Simulation summary

At the one-shot HSE06 on r2SCAN+rVV10 orbitals and geometries level, a free-standing (-111) film of 5 cation layers cut from monoclinic (P21/c) HfO2 (with 2 H2O taken up on each face per 44 Å² cell) (remark: not checked against measurements; sensitive to the arrangement of H; the k-mesh can miss a band edge) shows an ionisation energy (mean of both faces) of 7.26 eV, an electron affinity (mean of both faces) of 1.42 eV and a calculated band gap (counting any surface states) of 5.84 eV.